{"formula": "CoCuInBi(110)", "sg": "#26", "case": "9.7 Å film", "xc": "DFT-PBEsol", "mean distance to the nearest neighbour [Å]": 2.546, "distance between the film's outermost nuclei [Å]": 8.882, "shortest distance between two atoms [Å]": 2.465}
{"formula": "SrPdIn4", "sg": "P21/m", "xc": "DFT-PBEsol", "remark": "doubtful: it relaxed to a cell whose proportions differ from the given one's by over 8%", "volume [Å³/atom]": 24.0}
{"formula": "ScFe6Ge6(10-11)", "sg": "#191", "case": "7.5 Å film", "xc": "DFT-PBEsol", "remark": "not the ground state", "surface energy [J/m2]": 1.76}
{"formula": "RhAs2", "sg": "P21/c", "case": "(001) surface, 11.2 Å film", "xc": "DFT-PBEsol", "calculated band gap [eV]": 0.00, "expt.": "bulk RhAs2 (P21/c): optical gap 1.15 eV (300 K, direct)"}
{"formula": "HfTaNb2C4", "sg": "#160", "case": "substitutional boron impurity at the carbon site (next to 3 Hf and 3 Nb), 1 in 16", "xc": "DFT-HSE06", "density of states within about 0.4 eV of the Fermi level [states/eV per atom]": 0.252}
{"formula": "Ti3Mn5", "sg": "#229", "xc": "DFT-r2SCAN", "density of states within about 0.4 eV of the Fermi level [states/eV per atom]": 0.821}
{"formula": "Ga4N2PAs(010)", "sg": "#8", "case": "8.8 Å film", "xc": "DFT-HSE06", "calculated band gap [eV]": 1.00}
{"formula": "Co2As2O7", "sg": "#1", "case": "neutral fluorine interstitial, 33-atom cell", "xc": "HISS", "remark": "not the ground state", "calculated gap between filled and empty levels [eV]": 1.675, "net spin moment of the cell [μB]": 19, "largest spin moment on one atom [μB]": 3.271}
{"formula": "CaNi4Ga8", "sg": "#12", "case": "substitutional germanium impurity at the gallium site (site 3 of 4), 1 in 16", "xc": "DFT-r2SCAN", "substitution energy [eV]": 0.60}
{"formula": "CoPt2Ni2", "sg": "R3m", "xc": "MACE-MPA-0 (machine-learned potential)", "formation energy [eV/atom]": 0.03}
{"formula": "ScIn4AlN6", "sg": "#156", "case": "substitutional gallium impurity at the indium site (site 3 of 4), 1 in 16", "xc": "DFT-HSE06", "calculated widest gap near the Fermi level [eV]": 1.720, "calculated gap between filled and empty levels [eV]": 1.720}
{"formula": "Ti4MoBi", "sg": "#12", "xc": "rev-vdW-DF2", "density of states within about 0.4 eV of the Fermi level [states/eV per atom]": 0.917}
{"formula": "KTaO3", "sg": "#15", "case": "neutral tantalum vacancy (6-fold site), 40-atom cell", "xc": "r²SCAN+rVV10", "net spin moment of the cell [μB]": 1, "largest spin moment on one atom [μB]": 0.193}
{"formula": "NiSiSe", "case": "(100)-oriented film, about 8 Å thick", "xc": "DFT-PBEsol", "lattice constant a [Å]": 5.598, "lattice constant b [Å]": 5.688, "mean distance to the nearest neighbour [Å]": 2.233, "height between the outermost atoms [Å]": 7.074}
{"formula": "TiFe6Sn6", "sg": "#191", "case": "substitutional indium impurity at the tin site (site 1 of 3), 1 in 18", "xc": "DFT-r2SCAN", "remark": "not the ground state", "lattice constant a [Å]": 5.321, "lattice constant c [Å]": 8.939, "mean distance from the doped site to its 6 nearest neighbours [Å]": 2.701, "change in volume per atom [%]": 0.104}
{"formula": "La2AgSi2", "sg": "#127", "xc": "DFT-HSE06", "density of states within about 0.4 eV of the Fermi level [states/eV per atom]": 0.447}